DFT results

Crystal & System & Theory & Remark & Impurity-induced excess boundary resistance (resistance × area) [fΩ m²] & RA [fΩ m²] & Mean electron reflectivity [%] & G/A (Landauer) [×10¹⁵ S/m²] \\
\hline
Zn_Al substitution at the Σ3 (112)[1-10] STGB in CsCl-type NiAl & solute coverage 1.24 atoms/nm² & r2SCAN + Landauer transport & this method missed its lab check on pure metals' clean boundaries; may not be converged & 0.003 & 0.294 & 23.5 & 0.8007 \\
Ag at the symmetric Σ9 (221)[1-10] tilt GB in Mo (bcc) & on Mo sites, solute coverage 1.12 atoms/nm² & PBEsol + Landauer transport & the same calculation in r2SCAN missed its lab check on pure metals' clean boundaries; may not be converged & -0.002 & 0.844 & 51.1 & 0.6056 \\
O at the Σ11 (332)[1-10] symmetric tilt grain boundary in fcc Cu & interstitial, 3.34 solute atoms per nm² & r2SCAN + Landauer transport & this method missed its lab check on pure metals' clean boundaries; may not be converged & 0.29 & 0.473 & 34.7 & 0.7333 \\
N solute at the (10-12)[1-210] STGB in hcp Ru & solute in interstitial positions, 2.92 per nm² of boundary area & LAK + Landauer transport & the same calculation in r2SCAN missed its lab check on pure metals' clean boundaries; may not be converged & -0.022 & 0.528 & 47.9 & 0.9078 \\
Mn at the [1-10]-tilt Σ11 (113) symmetric grain boundary in fcc Ir & on Ir sites, solute coverage 2.72 atoms/nm² & PBEsol + Landauer transport & the same calculation in r2SCAN missed its lab check on pure metals' clean boundaries; what a magnetic solute adds depends strongly on the functional; may not be converged & 0.085 & 0.364 & 42.7 & 1.174 \\
N at the [1-10]-tilt Σ11 (113) symmetric grain boundary in fcc Rh & solute in interstitial positions, 2.78 per nm² of boundary area & LAK + Landauer transport & the same calculation in r2SCAN missed its lab check on pure metals' clean boundaries; may not be converged & 0.085 & 0.271 & 39.2 & 1.448 \\
(101) symmetric tilt grain boundary about the [010] axis in θ-CuAl2, with Sn replacing Al & solute coverage 1.08 atoms/nm² & PBEsol + Landauer transport & the same calculation in r2SCAN missed its lab check on pure metals' clean boundaries; a lower structure of the clean boundary exists; may not be converged & 0.021 & 0.658 & 40.0 & 0.6072 \\
interstitial H at the Σ11 (113)[1-10] symmetric tilt grain boundary in L12 Al3Sc & solute coverage 1.81 atoms/nm² & PBEsol + Landauer transport & the same calculation in r2SCAN missed its lab check on pure metals' clean boundaries; may not be converged & -0.4 & 1.32 & 43.1 & 0.3274 \\